Relaxed structures from a DFT study of W on Si's site at the perfect 60° dislocation in Si (Fd-3m)

They can include metastable forms and reference structures, such as a clean host or a free molecule. Learned potentials proposed many of the starting structures, and made any amorphous part.

The defect in the dipole's cell (Si575W), relaxed in r2SCAN:
576
Lattice="18.2425 -18.9558 -1.0481 21.6862 18.9558 0.6063 0 0 15.3992" pbc="T T T"
Si 24.003 -0.345 -0.215
Si 17.632 -2.762 -0.063
Si 26.224 0.491 -0.108
Si 19.815 -16.201 0.005
Si 22.103 -15.401 0.018
Si 20.065 -6.707 0.048
Si 22.28 -5.901 0.048
Si 15.482 -3.599 0.004
Si 22.139 -3.526 -0.034
Si 24.362 -2.707 -0.015
Si 15.463 -15.433 0.057
Si 15.632 -13.082 0.126
Si 22.273 -13.032 0.067
Si 24.548 -12.267 0.109
Si 17.84 -12.248 0.082
Si 17.895 -9.886 0.101
Si 24.597 -9.87 0.107
Si 20.108 -9.075 0.078
Si 13.5 -6.837 0.14
Si 26.851 -6.637 0.122
Si 15.643 -5.953 0.083
Si 11.3 -3.181 0.138
Si 13.537 -9.157 0.168
Si 26.853 -9.066 0.167
Si 29.098 -5.731 0.193
Si 29.106 -3.266 0.16
Si 11.337 -9.893 0.333
Si 10.894 -0.932 0.327
Si 31.541 -2.612 0.378
Si 9.129 -6.148 0.473
Si 38.784 -0.425 0.511
Si 32.18 -0.285 0.461
Si 34.472 0.399 0.526
Si 6.915 -6.793 0.59
Si 9.145 -3.861 0.581
Si 4.99 -2.748 0.749
Si 34.926 2.73 0.721
Si 30.762 3.835 0.861
Si 33.02 6.755 0.874
Si 5.432 -0.412 0.964
Si 7.708 0.309 1.035
Si 1.137 0.412 0.97
Si 30.802 6.121 0.998
Si 8.398 2.619 1.13
Si 28.602 9.854 1.12
Si 28.642 3.054 1.291
Si 10.841 3.289 1.339
Si 10.841 5.744 1.294
Si 26.47 6.746 1.265
Si 13.087 9.063 1.316
Si 26.417 9.084 1.265
Si 24.304 13.063 1.338
Si 29.166 0.664 1.434
Si 17.677 5.911 1.428
Si 24.301 5.935 1.376
Si 13.094 6.636 1.358
Si 19.889 6.709 1.42
Si 19.837 9.072 1.394
Si 15.342 9.866 1.373
Si 22.049 9.875 1.365
Si 22.097 12.235 1.389
Si 15.388 12.262 1.375
Si 17.663 13.023 1.412
Si 24.458 15.415 1.412
Si 15.624 2.724 1.491
Si 22.298 2.741 1.535
Si 17.832 3.546 1.508
Si 24.436 3.588 1.493
Si 17.827 15.392 1.464
Si 20.113 16.188 1.473
Si 13.98 -0.459 1.671
Si 20.591 -0.408 1.705
Si 16.12 0.387 1.658
Si 22.788 0.409 1.699
Si 18.746 -15.401 1.94
Si 18.768 -3.562 1.877
Si 25.551 -3.51 1.95
Si 14.379 -2.81 1.923
Si 20.956 -2.757 1.867
Si 27.193 -0.366 1.937
Si 16.506 -16.239 1.961
Si 18.926 -13.041 1.996
Si 21.165 -12.238 1.992
Si 21.22 -9.87 2.003
Si 16.8 -9.095 2.032
Si 23.457 -9.081 2.021
Si 16.745 -6.741 2.007
Si 23.423 -6.701 1.986
Si 18.93 -5.923 1.964
Si 25.657 -5.891 2.026
Si 12.366 -3.91 2.042
Si 14.582 -12.259 2.062
Si 14.615 -9.923 2.089
Si 27.976 -9.918 2.111
Si 30.23 -6.612 2.141
Si 12.436 -6.193 2.117
Si 27.8 -2.663 2.06
Si 10.235 -9.171 2.296
Si 32.521 -5.878 2.252
Si 32.647 -3.492 2.295
Si 10.23 -6.869 2.358
Si 34.989 -2.762 2.356
Si 35.489 -0.431 2.442
Si 31.286 0.682 2.414
Si 5.867 -5.968 2.537
Si 8.125 -2.954 2.541
Si 37.759 0.378 2.456
Si 5.938 -3.64 2.64
Si 31.743 2.95 2.744
Si 33.952 3.621 2.665
Si 10.847 -0.899 2.773
Si 34.063 5.947 2.771
Si 2.183 -0.398 2.894
Si 4.473 0.406 2.932
Si 8.567 -0.671 2.955
Si 4.95 2.743 2.99
Si 29.71 6.821 2.963
Si 29.694 9.125 3.023
Si 7.297 3.466 3.056
Si 7.419 5.858 3.09
Si 27.562 5.983 3.185
Si 9.709 6.601 3.196
Si 11.963 9.908 3.223
Si 25.321 9.906 3.187
Si 25.352 12.24 3.237
Si 12.149 2.623 3.319
Si 27.623 3.638 3.318
Si 14.285 5.877 3.303
Si 21.01 5.915 3.348
Si 16.52 6.693 3.339
Si 23.195 6.729 3.302
Si 16.481 9.073 3.306
Si 23.139 9.081 3.281
Si 18.72 9.861 3.319
Si 18.772 12.229 3.333
Si 21.013 13.029 3.324
Si 25.525 2.761 3.422
Si 14.395 3.494 3.38
Si 21.166 3.556 3.438
Si 21.187 15.39 3.386
Si 23.431 16.22 3.364
Si 12.692 0.304 3.498
Si 18.988 2.747 3.457
Si 17.242 -0.422 3.618
Si 19.413 0.402 3.605
Si 23.894 -0.411 3.698
Si 15.494 -3.6 3.847
Si 22.111 -3.561 3.817
Si 17.642 -2.766 3.792
Si 24.325 -2.752 3.842
Si 26.042 0.46 3.779
Si 19.816 -16.2 3.853
Si 15.461 -15.433 3.898
Si 22.099 -15.396 3.866
Si 22.27 -13.03 3.916
Si 17.842 -12.253 3.932
Si 20.102 -9.086 3.927
Si 20.051 -6.722 3.895
Si 15.645 -5.955 3.937
Si 22.264 -5.927 3.898
Si 11.223 -3 3.851
Si 15.632 -13.079 3.968
Si 24.544 -12.267 3.956
Si 17.89 -9.892 3.95
Si 24.593 -9.874 3.956
Si 13.546 -9.182 4.047
Si 26.85 -9.077 4.018
Si 13.516 -6.871 4.043
Si 26.843 -6.653 3.976
Si 29.098 -3.339 4.021
Si 29.1 -5.779 4.053
Si 11.34 -9.905 4.188
Si 31.526 -2.658 4.217
Si 9.138 -6.099 4.31
Si 32.141 -0.338 4.312
Si 6.923 -6.757 4.433
Si 9.137 -3.8 4.405
Si 38.798 -0.432 4.369
Si 34.45 0.397 4.367
Si 5.013 -2.749 4.613
Si 34.917 2.734 4.56
Si 30.793 3.785 4.749
Si 33.017 6.743 4.728
Si 1.127 0.415 4.816
Si 30.803 6.083 4.848
Si 5.528 -0.423 4.855
Si 7.875 0.288 4.972
Si 8.429 2.625 4.991
Si 28.599 9.891 4.967
Si 10.847 5.748 5.149
Si 26.432 6.828 5.074
Si 26.4 9.146 5.091
Si 10.856 3.297 5.198
Si 24.294 5.94 5.222
Si 13.098 6.637 5.21
Si 13.089 9.062 5.168
Si 19.835 9.074 5.244
Si 15.346 9.859 5.227
Si 22.048 9.88 5.214
Si 22.097 12.24 5.24
Si 15.394 12.251 5.23
Si 24.31 13.059 5.186
Si 15.608 2.725 5.338
Si 28.717 2.947 5.275
Si 24.433 3.587 5.327
Si 17.673 5.91 5.277
Si 19.886 6.709 5.27
Si 17.667 13.015 5.265
Si 17.837 15.38 5.319
Si 24.471 15.415 5.27
Si 20.117 16.182 5.325
Si 22.288 2.748 5.374
Si 17.82 3.541 5.359
Si 13.852 -0.502 5.491
Si 16.02 0.378 5.488
Si 20.537 -0.418 5.561
Si 22.692 0.405 5.555
Si 18.763 -3.573 5.732
Si 20.944 -2.764 5.72
Si 27.245 -0.335 5.719
Si 16.509 -16.236 5.806
Si 18.75 -15.404 5.79
Si 18.926 -13.043 5.848
Si 21.165 -12.242 5.845
Si 23.417 -6.707 5.838
Si 18.932 -5.931 5.817
Si 12.296 -3.737 5.805
Si 25.541 -3.514 5.804
Si 14.383 -2.811 5.76
Si 14.597 -12.275 5.917
Si 14.632 -9.95 5.949
Si 21.217 -9.873 5.854
Si 16.803 -9.096 5.883
Si 23.456 -9.087 5.873
Si 16.749 -6.741 5.859
Si 12.391 -6.062 5.932
Si 25.652 -5.896 5.88
Si 27.79 -2.653 5.882
Si 27.975 -9.919 5.964
Si 30.234 -6.626 6.002
Si 10.242 -9.143 6.135
Si 32.523 -5.882 6.104
Si 32.648 -3.494 6.148
Si 10.225 -6.841 6.197
Si 34.992 -2.764 6.202
Si 35.485 -0.43 6.286
Si 37.761 0.38 6.303
Si 31.378 0.648 6.275
Si 5.883 -5.955 6.394
Si 8.189 -2.95 6.414
Si 29.096 0.875 6.408
Si 5.984 -3.625 6.504
Si 33.999 3.625 6.531
Si 31.811 2.939 6.613
Si 34.077 5.95 6.621
Si 2.156 -0.398 6.732
Si 4.429 0.414 6.746
Si 4.943 2.746 6.834
Si 29.706 6.855 6.791
Si 8.771 -0.725 6.912
Si 7.294 3.478 6.899
Si 7.416 5.865 6.937
Si 29.702 9.154 6.858
Si 27.502 6.171 7.009
Si 9.707 6.603 7.046
Si 25.322 9.917 7.043
Si 27.561 3.888 7.054
Si 23.193 6.734 7.149
Si 23.14 9.087 7.13
Si 11.966 9.899 7.079
Si 25.362 12.251 7.091
Si 12.153 2.593 7.179
Si 25.551 2.792 7.243
Si 14.393 3.484 7.236
Si 14.284 5.87 7.158
Si 21.009 5.918 7.198
Si 16.519 6.688 7.193
Si 16.481 9.069 7.161
Si 18.719 9.859 7.172
Si 18.77 12.227 7.189
Si 21.01 13.026 7.178
Si 21.179 15.387 7.241
Si 23.418 16.217 7.21
Si 18.986 2.748 7.304
Si 21.166 3.558 7.284
Si 17.214 -0.42 7.445
Si 12.762 0.28 7.423
Si 23.817 -0.404 7.513
Si 19.385 0.4 7.453
Si 25.954 0.444 7.52
Si 17.629 -2.761 7.637
Si 19.81 -16.204 7.711
Si 22.099 -15.404 7.722
Si 20.051 -6.722 7.749
Si 22.262 -5.925 7.749
Si 15.48 -3.597 7.704
Si 22.107 -3.56 7.667
Si 24.315 -2.74 7.689
Si 15.488 -15.435 7.757
Si 15.64 -13.083 7.826
Si 22.27 -13.035 7.77
Si 17.844 -12.251 7.783
Si 24.545 -12.272 7.811
Si 17.892 -9.891 7.802
Si 24.593 -9.877 7.809
Si 20.102 -9.086 7.779
Si 13.503 -6.83 7.839
Si 26.844 -6.65 7.827
Si 15.645 -5.949 7.783
Si 11.303 -3.176 7.838
Si 13.544 -9.148 7.867
Si 26.85 -9.076 7.87
Si 29.098 -5.762 7.898
Si 29.096 -3.31 7.86
Si 11.345 -9.877 8.031
Si 10.898 -0.928 8.025
Si 31.536 -2.641 8.066
Si 9.132 -6.14 8.172
Si 38.776 -0.425 8.239
Si 32.215 -0.332 8.198
Si 34.492 0.392 8.238
Si 6.915 -6.777 8.289
Si 9.147 -3.855 8.28
Si 4.991 -2.749 8.45
Si 34.96 2.726 8.414
Si 30.793 3.856 8.557
Si 33.031 6.774 8.566
Si 5.432 -0.412 8.665
Si 7.708 0.308 8.734
Si 1.132 0.408 8.684
Si 30.815 6.139 8.672
Si 8.397 2.618 8.831
Si 28.596 9.875 8.818
Si 29.035 0.935 8.856
Si 28.629 3.19 8.954
Si 10.841 3.288 9.04
Si 10.841 5.743 8.996
Si 26.414 6.857 8.962
Si 13.089 9.059 9.022
Si 26.389 9.164 8.966
Si 24.306 13.058 9.037
Si 17.679 5.913 9.13
Si 24.288 5.941 9.072
Si 13.095 6.633 9.062
Si 19.891 6.711 9.122
Si 19.838 9.074 9.095
Si 15.345 9.862 9.08
Si 22.051 9.876 9.067
Si 22.098 12.235 9.09
Si 15.391 12.258 9.088
Si 17.665 13.021 9.12
Si 24.459 15.412 9.113
Si 15.624 2.726 9.194
Si 22.294 2.751 9.221
Si 17.831 3.547 9.213
Si 24.439 3.588 9.154
Si 17.827 15.39 9.18
Si 20.113 16.187 9.182
Si 13.982 -0.456 9.376
Si 20.535 -0.412 9.421
Si 16.121 0.39 9.367
Si 22.705 0.411 9.421
Si 27.179 -0.288 9.454
Si 18.742 -15.403 9.649
Si 18.76 -3.567 9.579
Si 25.548 -3.491 9.647
Si 14.382 -2.806 9.624
Si 20.944 -2.758 9.57
Si 16.499 -16.24 9.677
Si 18.923 -13.042 9.701
Si 21.164 -12.239 9.695
Si 21.219 -9.87 9.705
Si 16.799 -9.096 9.732
Si 23.458 -9.078 9.723
Si 16.742 -6.743 9.709
Si 23.423 -6.697 9.687
Si 18.926 -5.927 9.666
Si 25.657 -5.878 9.727
Si 12.369 -3.904 9.742
Si 27.788 -2.6 9.716
Si 14.582 -12.26 9.758
Si 14.616 -9.924 9.788
Si 27.975 -9.919 9.814
Si 12.441 -6.186 9.817
Si 30.227 -6.613 9.851
Si 10.243 -9.156 9.993
Si 32.515 -5.869 9.96
Si 32.624 -3.477 10.013
Si 31.138 0.712 10.005
Si 10.236 -6.857 10.058
Si 34.97 -2.755 10.063
Si 5.867 -5.965 10.242
Si 8.127 -2.953 10.242
Si 35.431 -0.418 10.194
Si 37.724 0.381 10.181
Si 5.94 -3.638 10.342
Si 33.98 3.613 10.35
Si 31.784 2.937 10.394
Si 10.848 -0.897 10.472
Si 34.066 5.943 10.457
Si 2.188 -0.402 10.601
Si 4.476 0.403 10.636
Si 29.721 6.849 10.638
Si 8.569 -0.671 10.655
Si 4.949 2.742 10.693
Si 29.703 9.147 10.714
Si 7.296 3.465 10.758
Si 7.419 5.857 10.793
Si 27.571 3.844 10.909
Si 27.53 6.141 10.861
Si 9.708 6.599 10.898
Si 11.962 9.906 10.927
Si 25.314 9.926 10.91
Si 12.15 2.624 11.021
Si 14.287 5.876 11.007
Si 16.522 6.691 11.043
Si 23.197 6.726 11.007
Si 16.483 9.071 11.012
Si 23.14 9.08 10.985
Si 18.723 9.859 11.022
Si 18.775 12.227 11.038
Si 25.349 12.254 10.951
Si 21.016 13.027 11.028
Si 25.544 2.796 11.079
Si 14.397 3.493 11.084
Si 21.178 3.562 11.135
Si 21.011 5.919 11.053
Si 21.189 15.387 11.092
Si 23.434 16.214 11.068
Si 12.692 0.305 11.202
Si 18.997 2.748 11.159
Si 17.239 -0.42 11.335
Si 19.408 0.403 11.331
Si 23.922 -0.38 11.358
Si 26.082 0.49 11.369
Si 22.12 -3.546 11.515
Si 17.643 -2.765 11.496
Si 24.334 -2.725 11.54
Si 19.815 -16.199 11.558
Si 15.436 -15.437 11.609
Si 22.099 -15.394 11.569
Si 22.27 -13.028 11.618
Si 17.833 -12.254 11.634
Si 20.102 -9.083 11.628
Si 20.056 -6.716 11.596
Si 15.646 -5.956 11.639
Si 22.27 -5.914 11.598
Si 15.495 -3.6 11.55
Si 11.224 -2.999 11.552
Si 15.62 -13.082 11.67
Si 24.544 -12.264 11.658
Si 17.889 -9.892 11.651
Si 24.594 -9.87 11.657
Si 13.547 -9.183 11.746
Si 26.849 -9.07 11.718
Si 13.517 -6.872 11.744
Si 26.843 -6.644 11.675
Si 29.085 -5.748 11.745
Si 29.071 -3.294 11.71
Si 11.342 -9.907 11.883
Si 31.476 -2.605 11.916
Si 9.14 -6.098 12.012
Si 31.883 -0.236 12.048
Si 6.926 -6.758 12.135
Si 9.138 -3.799 12.106
Si 38.792 -0.43 12.073
Si 34.291 0.419 12.087
Si 5.016 -2.751 12.316
Si 34.883 2.73 12.274
Si 30.814 3.783 12.366
Si 33.024 6.739 12.415
Si 1.125 0.415 12.517
Si 30.813 6.08 12.508
Si 5.535 -0.425 12.556
Si 28.725 2.885 12.642
Si 7.88 0.287 12.673
Si 8.431 2.625 12.691
Si 28.605 9.889 12.667
Si 10.848 5.748 12.85
Si 26.436 6.844 12.802
Si 26.403 9.159 12.817
Si 10.857 3.297 12.899
Si 24.306 5.935 12.93
Si 13.098 6.638 12.911
Si 13.088 9.065 12.87
Si 19.838 9.071 12.947
Si 15.344 9.864 12.928
Si 22.051 9.876 12.918
Si 22.1 12.236 12.943
Si 15.39 12.258 12.934
Si 24.311 13.057 12.902
Si 15.614 2.724 13.041
Si 24.462 3.579 13.011
Si 17.675 5.907 12.981
Si 19.889 6.706 12.975
Si 17.665 13.018 12.965
Si 17.828 15.385 13.021
Si 24.475 15.413 12.978
Si 20.112 16.184 13.025
Si 22.311 2.757 13.069
Si 17.829 3.54 13.062
Si 13.849 -0.504 13.196
Si 16.017 0.376 13.197
Si 20.593 -0.406 13.271
Si 27.418 -0.144 13.277
Si 22.767 0.425 13.252
Si 18.773 -3.567 13.433
Si 20.958 -2.754 13.421
Si 16.496 -16.234 13.509
Si 18.742 -15.401 13.491
Si 18.924 -13.04 13.548
Si 21.166 -12.234 13.545
Si 23.435 -6.682 13.536
Si 18.935 -5.927 13.517
Si 12.295 -3.74 13.506
Si 25.581 -3.457 13.492
Si 14.382 -2.813 13.461
Si 14.573 -12.29 13.618
Si 14.622 -9.96 13.649
Si 21.223 -9.863 13.554
Si 16.797 -9.1 13.583
Si 23.463 -9.069 13.573
Si 16.75 -6.743 13.559
Si 12.39 -6.066 13.633
Si 25.672 -5.854 13.575
Si 27.814 -2.523 13.581
Si 27.976 -9.913 13.661
Si 30.226 -6.603 13.695
Si 10.245 -9.152 13.833
Si 32.514 -5.857 13.797
Si 32.625 -3.462 13.838
Si 10.224 -6.848 13.897
Si 34.975 -2.75 13.896
Si 35.435 -0.41 13.96
Si 37.731 0.385 13.989
Si 5.884 -5.961 14.097
Si 8.188 -2.953 14.115
Si 30.979 0.661 14.084
Si 5.984 -3.63 14.207
Si 33.921 3.591 14.241
Si 31.699 2.911 14.297
Si 34.046 5.923 14.321
Si 2.164 -0.396 14.426
Si 4.435 0.416 14.443
Si 4.948 2.748 14.533
Si 29.756 6.836 14.476
Si 8.77 -0.728 14.613
W 28.66 1.489 14.572
Si 7.296 3.48 14.598
Si 7.418 5.867 14.636
Si 29.707 9.14 14.555
Si 27.561 3.795 14.738
Si 27.58 6.1 14.679
Si 9.708 6.607 14.745
Si 23.145 9.08 14.834
Si 11.963 9.915 14.774
Si 25.331 9.901 14.77
Si 25.367 12.241 14.806
Si 12.152 2.592 14.878
Si 14.393 3.483 14.935
Si 14.283 5.869 14.857
Si 21.016 5.913 14.902
Si 16.517 6.688 14.892
Si 23.201 6.727 14.854
Si 16.48 9.068 14.859
Si 18.718 9.858 14.871
Si 18.77 12.226 14.886
Si 21.009 13.025 14.876
Si 21.18 15.385 14.936
Si 23.417 16.22 14.909
Si 19.001 2.746 15.005
Si 25.534 2.8 14.974
Si 21.185 3.553 14.986
Si 17.232 -0.419 15.144
Si 12.755 0.277 15.123
Si 19.412 0.4 15.151
